Calculated properties

Within HISS, rhombohedral S in R-3 (P = 2 GPa) is found to have a theoretical band gap of 3.57 eV. In experiments on S (Fddd) at ambient pressure, the band gap is 2.65 eV (direct).

Within QSGW, AgSiSb in R3m is found to have a theoretical band gap of 1.31 eV.

Within rVV10, Mg2SnZnO4 in Pmm2 is found to have a transverse speed of sound in a polycrystal of 2.674 km/s and an elastic Debye temperature of 384.1 K.

Within PET-OMAD-S+D3(BJ) (machine-learned potential), KLi2Bi in Pmmn is found to have a lowest optical phonon at the zone centre (negative if imaginary) of 42.70 cm⁻¹, a mean lattice thermal conductivity at 300 K of 1.918 W/(m K) and a mean lattice thermal conductivity at 300 K with a single isotope of each element of 1.928 W/(m K).

RbCl2 in I4/mmm (in the unit cell of CsCl2) was studied in r2SCAN+D4, where its theoretical smallest direct gap equals 2.957 eV.

3R-NbS2 was studied in GFN1-xTB (tight binding) (remark: doubtful: it relaxed to a cell whose proportions differ from the given one's by over 8%), where its density of states within about 0.4 eV of the Fermi level equals 0.992 states/eV per atom and its highest zone-centre vibration of the computed cell equals 341.4 cm⁻¹.

Nb2MoRu4Cu in P4/mmm (on the lattice of Nb2MoRu4Ag) was studied in LDA, where its theoretical band gap equals 0.00 eV.

Within HSE06, Ba2NiTeO6 in Fm-3m (remark: not the ground state) is found to have a formation energy of -2.02 eV per atom.